DFT results

compound  case  method  remark  result
InGaZnO4 (amorphous, low density, 5.53 g/cm³)  O atom (bonded to 2 Ga and 1 Zn; 2.86 Å from the defect) at an O vacancy holding one H (charge +1; as H on metal; the missing O was bonded to 1 Ga and 2 Zn; nearest metals Ga at 1.7 Å, Zn at 1.8 Å, Zn at 2.4 Å, Zn at 3.3 Å and Zn at 3.4 Å)  HSE06 on r2SCAN geometries  such values missed their lab check; a learned potential made the glass  quadrupole coupling C_Q of ¹⁷O 5.72 MHz
amorphous SiO2 with 4.1 OH per nm², carrying the product of O-H* + Ru(C6H6)(chd) → O-Ru(C6H6)(chd·H)*  H2 adsorbed, simulation cell cross-section 1.45 nm²  ωB97M-V//r2SCAN+rVV10  not checked against measurements; one patch of a glass that a learned potential made; the precursor's own reaction is doubtful; the reference surface relaxed to a lower form; the slab has a lower form  molecular adsorption energy (negative if bound) -0.11 eV
bare Ru(0001)  reaction Ru(tmm)(CO)3 → C7H5O3Ru* + H* (by C-H scission; Ru(tmm)(CO)3 = tricarbonyl(trimethylenemethane)ruthenium) at a full inhibitor layer of butanethiol (bound by BuSH → C4H9S* + ½ H2; 5.7 per nm²), less one molecule per cell,, 1.57 nm² cell, gas at 10 Pa  transition-state theory on optB88-vdW//r2SCAN+rVV10  not checked against measurements; an unconfirmed saddle; with estimated vibrations  Arrhenius activation energy of the reaction from the adsorbed state (250 °C) 1.18 eV; log10 of the rate constant of the reaction from the adsorbed state in s⁻¹ (250 °C) 1.1; log10 of the reverse rate constant in s⁻¹ (250 °C) 6.5; log10 of the reaction probability per collision (250 °C) -10.9
amorphous HfO2 with 6.7 OH per nm²  reaction O-H* + Hf(MeCp)2Me(OMe) → O-Hf(MeCp)2Me* + MeOH (Hf(MeCp)2Me(OMe) = methoxo(methyl)bis(methylcyclopentadienyl)hafnium) at a full inhibitor layer of (dimethylamino)trimethylsilane (bound by SiMe3(NMe2) + H* → SiC3H9* + C2H7N; 2.5 per nm²), 1.19 nm² cell, gas at 10 Pa  transition-state theory on rev-vdW-DF2//r2SCAN+rVV10  not checked against measurements; a surface atom is drawn up, over an unknown barrier; an unconfirmed saddle; one patch of a glass that a learned potential made; with estimated vibrations  Arrhenius activation energy of the reaction from the adsorbed state (250 °C) 2.29 eV; log10 of the rate constant of the reaction from the adsorbed state in s⁻¹ (250 °C) -11.2; log10 of the reverse rate constant in s⁻¹ (250 °C) 10.2; log10 of the reaction probability per collision (250 °C) -24.6
2×1-reconstructed Si(100) slab with both atoms of every dimer singly H-terminated  C atom (in C5H13O2Si; bonded to 2 H, C and Si) of the adsorbed product of the step Si-H* + Si(nPr)(OMe)3 → Si-Si(nPr)(OMe)2* + MeOH, adsorbed at an areal density of 0.85/nm²  HSE06 ΔSCF on r2SCAN+rVV10 geometries  not checked against measurements; the product may have lower forms  core-level C 1s binding-energy shift (relative to C bonded to 2 H, C and Si in gaseous Si(nPr)(OMe)3) -0.96 eV